Calculated properties

FeWSi2 [No. 38] | PW91 | calculated electronic band gap: 0.00 eV
CuInI4 [No. 156] | HSEsol | calculated electronic band gap: 0.00 eV